We ran HSE06+D3 on trigonal Sn3S5Se [P31m, trigonal] and found that its cell length a is 6.365 angstrom, its unit-cell edge length c is 6.149 angstrom, its theoretical density is 4.582 g/cc, its avg. NN distance rNN is 2.567 angstrom and its average spacing between adjacent layers is 6.149 angstrom.